Computed values

Task: estimate the r2SCAN+rVV10 result for the reaction Ga-O-H* + SiH(NMe2)3 → Ga-O-SiH(NMe2)2* + HNMe2 (next cycle's ligand exchange; following O-H* + GaMe3 → O-GaMe2* + CH4 and then O-GaMe2* + H2O → O-GaMe(OH)* + CH4 and then O-GaMe(OH)* + H2O → O-Ga(OH)2* + CH4; the grafted Ga is bonded to one O and one OH of the surface) on (101) face of α-cristobalite (SiO2) bearing 4.9 single silanols (≡Si–OH) per square nanometre (A_cell = 1.63 nm²) (remark: includes a rearrangement of the surface; the starting surface has a lower form).
Answer: ZPE(adsorbed pre-reaction complex) − ZPE(separated reactants) 0.04 eV